According to mBJ, Zn<sub>2</sub>GaAl<sub>3</sub>O<sub>8</sub> [Cm] (-4.5% (010) biaxial strain, out-of-plane dimension fixed) has a computed smallest direct gap of 4.483 eV.

At the WC level, HgZnSSe [P3m1] shows an energy of formation of -0.4 eV per atom.

At the MACE-MPA-0 (machine-learned potential) level, Li<sub>3</sub>Mn<sub>3</sub>SbO<sub>8</sub> [C2/m] (+3.6% (001) biaxial strain) shows an energy relative to the unstrained cell of 14.81 meV/atom and a mean in-plane stress, positive in tension of 5.520 GPa.

According to DFT (PBEsol), a sheet of WSeTe (-1.2% biaxial strain in its plane) has an energy relative to the unstrained cell of 4.052 meV/atom and a mean in-plane stress, positive in tension of -1.589 N/m.

According to DFT (r2SCAN), Ga4P3As [I-42m] has a mean electron mass of 0.36 electron masses.

According to WC, Na<sub>2</sub>SiO<sub>3</sub> [Cmc2<sub>1</sub>] (remark: doubtful) has a hole mass (harmonic mean over directions) of 3.225 m_e.

At the PBE0@PBE level, HfO2 [P42/nmc] shows a computed smallest direct gap of 7.332 eV. In experiments on HfO2 (phase not stated), the smallest direct gap is 5.9 eV.

At the DFT (PBE) level, WMo [Cmmm] (-0.75% (010) biaxial strain) (remark: doubtful) shows an energy relative to the unstrained cell of 3.079 meV/atom.

At the PBE+rVV10L level, HfSnSe<sub>4</sub> [P4/mmm] shows a density of states within about 0.2 eV of the Fermi level of 0.584 states/eV per atom.

At the DFT (LDA) level, Ir2PtRuSi4 [Pm] shows a volume of 14 Å³ per atom.

According to DFT (LDA), IrWS [Pmn21] has a density of states within about 0.2 eV of the Fermi level of 0.977 states/eV per atom.

At the hybrid DFT (HSE06) level, FeAlO<sub>3</sub> [R32] (pressurized to 4 GPa) shows a net moment of 0.0 μB per atom. When FeAlO3 (orthorhombic, Pna21) at ambient pressure is measured, the saturation moment per atom is 0.08 μB (powder, approximate, spontaneous magnetization per Fe).

According to PBE+U, Gd<sub>2</sub>Au<sub>2</sub>Cu<sub>4</sub>As<sub>5</sub> [I4/mmm] has an energy of formation of -0.4 eV per atom.

At the DFT (PBE) level, W3MoO12 [R-3] shows a volume of 14 Å³ per atom.

According to DFT (PBE), SiGe [P-3m1] (+0.8% (11-20) biaxial strain) has a strain normal to the (11-20) plane of -0.331 %.

At the DFT (PBEsol) level, w-BN [P6<sub>3</sub>mc] (-0.8% (11-20) biaxial strain) shows a lowest optical phonon at the zone centre (negative if imaginary) of 468.4 cm⁻¹, a mean electronic relative permittivity of 4.629 and a long-wavelength refractive index (mean over directions) of 2.151. Experimentally, unstrained BN (phase not stated) has a refractive index of 2.07 (at 1.22e+06 nm, millimetre-wave). Experimentally, unstrained BN (zincblende, F-43m) has an electronic permittivity of 4.5.